Computed values

formula, case, method, remark, result
a free-standing (001) film of 4 cation layers cut from polar orthorhombic (Pca21) HfO2, "polar axis c, with 2 × (O replaced by 2 F) on each face per 26 Å² cell, faces named by its polarization as cut", one-shot HSE06 on r2SCAN+rVV10 orbitals and geometries, "not checked against measurements; the film left that phase as it relaxed, and what it became depends on the search; rough, as the bare film leaves this phase", "total-energy change per oxygen atom of the bare film replaced by 2 F, with uptake of HF and release of H2O (exothermic if negative) -2.400 eV"
"slab model of the tetragonal ZrO2 (100) surface (P42/nmc, free-standing, 8 cation layers)", "indexed on a 3.6 × 3.6 × 5.2 Å cell, with 5 H2O taken up on each face per 37 Å² cell", one-shot HSE06 on r2SCAN+rVV10 orbitals and geometries, "the same calculation in r2SCAN+rVV10 missed its lab check; rough, as the bare film leaves this phase", E_ads per H2O on the clean slab (negative if exothermic) -0.806 eV
vacuum-separated Hf0.5Zr0.5O2 (001) slab containing 6 cation planes and constructed from the non-centrosymmetric orthorhombic structure (space group Pca2_1), "polar axis c, Hf and Zr in alternate planes, with 1 × (O replaced by NH) on each face per 26 Å² cell, faces named by its polarization as cut", LDA on r2SCAN+rVV10 geometries, "not checked against measurements; the film left that phase as it relaxed, and what it became depends on the search; rough, as the bare film leaves this phase", "ΔE per O → NH substitution vs. the bare slab (NH3 in, H2O out, negative if favorable) 0.791 eV"